{"compound": "La4NiB14", "space_group": "P4/mnc, no. 128", "method": "r2SCAN", "L* (CIELAB colour)": 68, "CIELAB a* (+ red, − green)": 1, "color parameter b*": 4, "chroma (C*ab)": 4}
{"compound": "Ca5Ti2N6", "space_group": "P-1, no. 2", "method": "r2SCAN", "mean Ca Bader volume [Å^3]": 13.1, "mean Ti Bader volume [Å^3]": 8.9, "mean N Bader volume [Å^3]": 18.6}
{"compound": "La2Pd3ZnAs4", "space_group": "P-4m2, no. 115", "method": "r2SCAN", "average volume per atom [Å³ per atom]": 19.9}
{"compound": "Sr2HoBiO6", "space_group": "P2_1/c, no. 14", "method": "HSE06", "remark": "4f levels left out", "calculated smallest direct gap [eV]": 4.02, "calculated band-gap energy (incl. SOC) [eV]": 3.78, "calculated minimum vertical band gap in the presence of SOC [eV]": 4.04}
{"compound": "Ba3Cu2F12", "space_group": "Pnnm, no. 58", "method": "r2SCAN", "energy above the hull (EAH) [meV/atom]": 0.0, "cohesion energy [eV/atom]": 4.52, "D_calc [g cm⁻³]": 5.21}
{"compound": "Tl2TcBr5Cl", "space_group": "I4mm, no. 107", "method": "r²SCAN+rVV10", "energy separation to the next valence band of the same spin [eV]": 0.00}
{"compound": "NiP", "space_group": "Pbca", "method": "r2SCAN", "spectral reflectance R(λ) at 450 nm [%]": 49, "spectral reflectance R(λ) at 550 nm [%]": 51, "spectral reflectance R(λ) at 633 nm [%]": 54, "spectral reflectance R(λ) at 650 nm [%]": 54}
{"compound": "Ca2Pt3AgAl4", "space_group": "P-4m2, no. 115", "method": "r2SCAN", "average partial charge on calcium by Bader partitioning [e]": 1.45, "average partial charge on platinum by Bader partitioning [e]": -2.94, "average partial charge on silver by Bader partitioning [e]": -1.07, "average partial charge on aluminum by Bader partitioning [e]": 1.75}
{"compound": "GeS", "space_group": "R3m", "method": "r²SCAN+rVV10", "energy above the hull (EAH) [meV/atom]": 97, "cohesion energy [eV/atom]": 3.77, "D_calc [g cm⁻³]": 4.23, "experiment": "GeS (Pnma): cohesive energy = 715 kJ/mol (heats of formation); GeS (amorphous): density = 3.31 g/cm³ (red-brown form, specific gravity)"}
{"compound": "Cm2B4O9", "space_group": "P-1, no. 2", "method": "r2SCAN", "calculated band-gap energy (incl. SOC) [eV]": 3.57}
{"compound": "La3CSb", "space_group": "Cmcm, no. 63", "method": "r²SCAN+rVV10", "average volume per atom [Å³ per atom]": 27.9}
{"compound": "C11H16BrClNOPt", "space_group": "P-1, no. 2", "method": "r²SCAN+rVV10", "n(C 2p) per atom summed over filled states": 2.9, "centre of gravity of the occupied C 2p states with respect to the top of the valence band [eV]": -5.20, "n(O 2p) per atom summed over filled states": 4.3, "centre of gravity of the occupied O 2p states with respect to the top of the valence band [eV]": -4.56, "n(Br 4p) per atom summed over filled states": 5.0, "centre of gravity of the occupied Br 4p states with respect to the top of the valence band [eV]": -3.18}
{"compound": "LiSr2Pt4Ge3", "space_group": "P-4m2", "method": "r2SCAN", "total DOS at the Fermi energy calculated with SOC [per eV per atom]": 0.50}
{"compound": "Ca5Pd4Zn", "space_group": "P4/mmm", "method": "r2SCAN", "average partial charge on calcium by Bader partitioning [e]": 1.32, "average partial charge on palladium by Bader partitioning [e]": -1.39, "average partial charge on zinc by Bader partitioning [e]": -1.07}
{"compound": "Sc4TaRu5", "space_group": "P4/mmm", "method": "r2SCAN", "remark": "metallic, and in good metals electrons carry most of the heat", "bulk/shear modulus ratio": 2.24, "longitudinal speed of sound [km s⁻¹]": 5.57, "transverse sound velocity [km s⁻¹]": 2.95, "average speed of sound [km s⁻¹]": 3.29, "ΘD [K]": 388, "κph,min [W/m·K]": 1.0}
{"compound": "RbAcTiO4", "space_group": "P2_1/m, no. 11", "method": "r2SCAN", "me* [mₑ]": 0.72}